Formula  Symmetry  Functional  Formation enthalpy [eV per atom]
LaTh2  P-3m1  r2SCAN+rVV10  0.03
Co4TaGe4  C2/m  r²SCAN  0.01